First-principles data

compound; space group; system; theory; result
ZrCoSi; Pnma; Al substituting for Si, 1 in 8; LDA; electronic density of states near the Fermi level (within about 0.4 eV) 0.724 states/eV per atom
YLuO3; R-3; (0001) surface, 19.8 Å film; MACE-MPA-0 (machine-learned potential); surface energy per unit area 1.38 J/m^2
ScAgP2Se6; P-31c; two-dimensional crystal, 2 ML; HSE06+D3; "mean nearest-neighbour distance 2.308 Å; separation of the outermost nuclei along the surface normal 10.40 Å; average spacing between neighboring layers 6.888 Å"
Pb5CdS6; P-3m1; neutral Cd antisite on the Pb site (CdPb) (site 3 of 3), calculated in a cell of 36 atoms; PBEsol; "theoretical largest eigenvalue gap in the neighborhood of the Fermi level 0.769 eV; theoretical gap between the highest occupied and lowest unoccupied levels 0.769 eV"